First-principles data

m-Hf0.5Zr0.5O2 (111) slab in vacuum (P21/c, 5 cation layers), Hf and Zr in alternate planes, with 4 × (O replaced by 2 F) on each face per 49 Å² cell; r²SCAN+rVV10 (remark: not checked against measurements); mean bond length of O bound to 3 cations (at the face with the higher vacuum level) 2.06 Å; mean Bader charge of O bound to 3 cations (at the face with the higher vacuum level) -1.27 e; mean bond length of O bound to 4 cations (at the face with the higher vacuum level) 2.22 Å; mean Bader charge of O bound to 4 cations (at the face with the higher vacuum level) -1.35 e
a free-standing (-111) film of 5 cation layers cut from monoclinic (P21/c) ZrO2, with 2 H2O taken up on each face per 44 Å² cell; r²SCAN+rVV10 (remark: not checked against measurements); mean bond length of O bound to 3 cations (at the surface) 2.14 Å; mean Bader charge of O bound to 3 cations (at the surface) -1.32 e; mean bond length of O bound to 4 cations (at the surface) 2.19 Å; mean Bader charge of O bound to 4 cations (at the surface) -1.36 e; mean bond length of OH bound to 1 cation (at the surface) 2.10 Å; mean Bader charge of OH bound to 1 cation (at the surface) -0.70 e
a free-standing (101) film of 3 cation layers cut from tetragonal (P42/nmc) HfO2, indexed on a 3.6 × 3.6 × 5.2 Å cell, with 4 H2O taken up on each face per 45 Å² cell; r²SCAN+rVV10 (remark: not checked against measurements; it may have no barrier to the lower form; only metastable); mean bond length of O bound to 3 cations (at the surface) 2.07 Å; mean Bader charge of O bound to 3 cations (at the surface) -1.28 e; mean bond length of O bound to 4 cations (at the surface) 2.23 Å; mean Bader charge of O bound to 4 cations (at the surface) -1.33 e; mean bond length of OH bound to 1 cation (at the surface) 2.10 Å; mean Bader charge of OH bound to 1 cation (at the surface) -0.70 e